First-principles data

Crystal	Space group	System	Theory	Remark	E_surf [J m⁻²]	observed
Ba3Mo2O9(10-14) surface	No. 167	-	DFT-r2SCAN	-	0.6	-
LaNi4Sb3O12	P1	(001) surface	DFT-r2SCAN	may be polar	1.1	-
CaPt3O6	Cmmm	(021) surface	DFT-r2SCAN	-	1.2	-
HfVGe	I4/mmm	(114) surface	DFT-PBEsol	-	2.3	-
K2ZnF4	I4/mmm	(001) surface	r2SCAN+rVV10	-	0.3	-
Sb2AsSe(0001) surface	No. 166	-	r2SCAN+rVV10	-	0.3	-
Ti11O14(10-1) surface	No. 12	-	DFT-r2SCAN	-	1.1	-
Cd4TeSe3(100) surface	No. 25	-	r2SCAN+rVV10	-	0.4	-
LiPd	P-6m2	(20-23) surface	DFT-r2SCAN	-	1.2	-
BaMgO2(11-26) surface	No. 166	-	DFT-r2SCAN	-	0.2	-
Sr2Hf3S8	C2/m	(31-1) surface	DFT-r2SCAN	-	0.5	-
TbCrTeO6(10-13) surface	No. 163	-	r2SCAN+U	may be polar	1.4	-
LiMgF3(11-23) surface	No. 161	-	DFT-r2SCAN	-	0.9	-
BaCu6As2(001) surface	No. 123	-	DFT-PBEsol	-	0.6	-
MgSi23(111) surface	No. 223	-	DFT-r2SCAN	-	1.1	-
Na2CuSb(310) surface	No. 63	-	r2SCAN+rVV10	perhaps lowered by a distortion	0.6	-
La6CoPb2(140) surface	No. 38	-	DFT-r2SCAN	-	0.7	-
Ti6Ni16Ge7(111) surface	No. 225	no spin	DFT (LDA)	-	2.3	-
Gd2Zr2O7 pyrochlore(331) surface	-	-	DFT-r2SCAN	-	1.2	-
beta-tin Ge(321) surface	No. 141	-	DFT-r2SCAN	-	0.5	Ge (Fd-3m): surface energy = 1.06 J/m² ({111} implied)
In3Ga5O12(40-1) surface	No. 8	-	DFT-r2SCAN	-	0.8	-
CoMn2O4(211) surface	No. 141	-	r2SCAN+U+rVV10	may be polar	1.6	-
Tb2Ir2Cu	Immm	(101) surface	DFT-r2SCAN	-	1.5	-
HoMgNi(101) surface	No. 63	no spin	DFT-r2SCAN	-	1.1	-